| Compound | Symmetry | System | Theory | Remark | Result |
|---|---|---|---|---|---|
| Ga3PAs2 | C2/m, monoclinic | C2/m atomic arrangement with 50% mixed pairs | optB88-vdW | doubtful: it includes the strain energy of another functional's geometry | total energy with respect to the C2/m configuration with 56% unlike-atom pairs -3.715 meV atom⁻¹ |
| Ag2InYBa2S2Se4 | C2/m, monoclinic | uniaxial strain ∥ [100]: +1.5% | rev-vdW-DF2 | - | computed min. direct gap 0.507 eV |
| Fe3Co3Pt2 | P4mm | - | EAM (force field) | doubtful: it relaxed to a cell whose proportions differ from the given one's by over 8% | G_VRH 58.35 GPa; VRH-averaged elastic modulus E 160.1 GPa; single-crystal elastic constant C11 256.8 GPa; single-crystal elastic constant C12 201.9 GPa; single-crystal elastic constant C13 194.0 GPa; single-crystal elastic constant C33 207.8 GPa |
| SnGa2MgO6 | P-3m1, trigonal | - | TASK | - | threshold energy for strong absorption (10 per micrometer) 5.795 eV; reflectivity R(λ = 589 nm) 7.663 %; RI at 589 nm 1.765; extinction coefficient k at 589 nm 0.015; RI at 193 nm 1.942; extinction coefficient k at 193 nm 0.311 |